DFT results

With r²SCAN+U shifted to the HSE06 gap, we obtain for K2VF5·H2O in C2/c a refractive index in the long-wavelength limit of 1.44, an electronic dielectric constant of 2.07, a n at 589 nm of 1.45, a birefringence in the long-wavelength limit of 0.045, a Δn at 589 nm of 0.047 and an Abbe number V_d of 79.